Calculated properties

r2SCAN predicts that InMg₅ [No. 123] has a bulk resistivity at room temperature of 5.5 μΩ-cm.
PET-OMat-S (machine-learned potential) gives MgZn4S3Te2 [I-4m2] a shear modulus (VRH average) of 15.62 GPa, a VRH Young's modulus of 42.69 GPa, an elastic constant C11 of 94.19 GPa, an elastic constant C12 of 23.60 GPa, an elastic constant C13 of 42.60 GPa and an elastic constant C33 of 74.43 GPa.
PBEsol+DMFT predicts that CrB-type NiB has a largest long-lived d-shell local moment in the paramagnetic state of 0.037 μ_B, a largest instantaneous d-electron local moment of 1.054 μ_B and a ratio of the quasiparticle effective mass to the band mass of 1.168.
HISS predicts that NiSnO3 [R-3] has a calculated energy band gap of 4.63 eV.
r2SCAN gives Ni2B [P-62m] a calculated energy band gap of 0.00 eV. In experiments on Ni2B (I4/mcm), the band gap is 0 eV (metallic, no gap).
PBEsol predicts that LuMoO4Br [P-1] (-1.6% uniaxial strain along [001]) (remark: without LO-TO splitting) has a highest Γ-point phonon frequency of 946 cm-1.
HSE06 gives In₅GaP₅Sb [No. 25] an electron band mass of 0.07 m_0.
PBEsol predicts that Sc₂HfN₃ [No. 139] has an elastic constant C33 of 513.7 GPa, an elastic constant C44 of 174.0 GPa, a ν_H of 0.195, an isotropic aggregate V_P of 7.931 km/s, a shear sound speed (polycrystalline) of 4.882 km/s and a Debye temperature Θ_D from the average sound velocity of 717.2 K.
r2SCAN gives Na₂Ga₂SeTe₃ [No. 5] a volume of 31.8 Å^3/atom.
GW (G₀W₀@PBE) predicts that YInN₂ [No. 156] has a calculated energy band gap of 1.07 eV.
MACE-MPA-0 (machine-learned potential) gives TiFe₂Cr [No. 123] a volume of 12.3 Å^3/atom.
PBEsol gives LiCaAs [P4/nmm] a formation energy from the elements of -0.70 eV atom⁻¹.
rev-vdW-DF2 predicts that AgGaTe2 [I-42d] (+3% biaxial strain in the (110) plane) has a strain energy E_s of 11.74 meV atom⁻¹ and a mean in-plane stress σ_∥ (positive = tensile) of 1.966 GPa.
HSE12 gives alpha-Pt₂Si (+2.4% biaxial strain in the (100) plane) an electronic DOS in a window of about ±0.2 eV centered on the Fermi energy of 0.187 states/eV per atom, an average electron speed at the Fermi level of 13.98 10⁵ m/s, a strain energy E_s of 12.68 meV atom⁻¹ and a mean in-plane stress σ_∥ (positive = tensile) of 4.551 GPa.
r2SCAN gives RbNa₂CuO₂ [No. 139] a volume of 16.8 Å^3/atom.
PBEsol predicts that Rb₄HIBr₂ [No. 10] (remark: doubtful) has an electron band mass of 1.04 m_0.